Computed values

FeNi₃, (111)-oriented slab, ca. 8 Å thick | GGA-PBEsol | magnetization M 1.2 μ_B/atom
tetragonal Au₂Mn (001) (space group I4/mmm), 4.3 Å slab | GGA-PBEsol | magnetization M 1.5 μ_B/atom
tetragonal Co₃Fe₂ (space group I4/mmm) | GGA-PBEsol | magnetization M 2.1 μ_B/atom
tetragonal iron hemiboride (space group I4/mcm) | GGA-PBEsol | magnetization M 1.1 μ_B/atom; vs experiment: saturation moment per atom 1.27 μB (CuAl2 type)